compound & symmetry & case & method & remark & result \\
\hline
a single Ni adatom on bare MgO(100) & - & - & HSE06+D3(BJ)//r2SCAN+rVV10 & the same calculation in r2SCAN+rVV10 missed its lab check on metal adatoms; D3's coefficients switch near this geometry & adsorption energy from the free atom (negative if bound) -1.324 eV \\
ordered Hf$_{0.5}$Zr$_{0.5}$O$_2$ & Pc & W-Y pair (WHf–YZr), polar orthorhombic phase, Hf and Zr in alternate (001) planes, charge -1, spin 1, about C1 symmetry, nucleus: W with 7 O at 1.96 to 2.28 Å, part of the defect and with the most spin & PBEsol on HSE06 geometries & - & net spin on the atom (in its Voronoi cell) 1.366 electrons \\